Computed values

PET-OMat-S (machine-learned potential) gives CdPb6Te7 (space group I4/mmm) a bulk elastic modulus of 38 GPa.

PET-OMat-S (machine-learned potential) predicts that Bi2LaPb (space group P4/mmm) has a bulk elastic modulus of 50 GPa.

DFT-r2SCAN predicts that F6GaTl (space group R-3) has a bulk elastic modulus of 35 GPa.

PET-OMat-S (machine-learned potential) predicts that BMoTa (space group Cmcm) has a bulk elastic modulus of 264 GPa.

DFT-PBEsol predicts that RuAl2 (space group Cmcm) has a bulk elastic modulus of 175 GPa.

DFT-r2SCAN predicts that La3Pb3Ru2 (space group C2/m) has a bulk elastic modulus of 67 GPa.

PET-MAD-S 1.6 (machine-learned potential) gives In6PAs2Sb3 (space group P1) a bulk elastic modulus of 50 GPa.

SevenNet-0 (machine-learned potential) predicts that LaAgIn5 (space group P4/mmm) has a bulk elastic modulus of 45 GPa.

MACE-MPA-0 (machine-learned potential) gives Sr2Co3O5 (space group Immm) a bulk elastic modulus of 89 GPa.

SevenNet-l3i5 (machine-learned potential) predicts that GeIn5S4 (space group I4/m) has a bulk elastic modulus of 43 GPa.

DFT-HSE06 predicts that CsBiS2 (space group R3m) has a bulk elastic modulus of 39 GPa.

DFT-PBEsol predicts that MoCoGaC (space group P63mc) has a bulk elastic modulus of 209 GPa.